According to HSE06, O vacancy with added F near the amorphous Al₂O₃/amorphous InGaZnO₄ interface (0.7 Å into the amorphous InGaZnO4 from interface 2) (remark: one site in one model; a lower structure may be missing; not checked against measurements) has a binding energy (positive if bound) relative to interstitial F 6.3 Å into the amorphous InGaZnO4 (Fermi level at the VBM of amorphous InGaZnO4) of -0.45 eV and a binding energy (positive if bound) relative to interstitial F 6.3 Å into the amorphous InGaZnO4 (Fermi level at mid-gap of amorphous InGaZnO4) of 2.17 eV.